First-principles data

Task: estimate the r2SCAN+rVV10 result for Ra2Ca2Bi2O in I4/mmm.
Answer: ΔE(VB1–VB2) 0.00 eV

Q: What does r2SCAN+rVV10 give for Fr2PtSe2 in Immm?
A: The ΔE(VB1–VB2) is 0.85 eV.